Simulation summary

[r²SCAN] Co1 Ge2 La5 [Pbam]: volume per atom = 29 Å³/atom
[r2SCAN+rVV10] C8H16Br4S2Te [P21/c]: volume per atom = 12 Å³/atom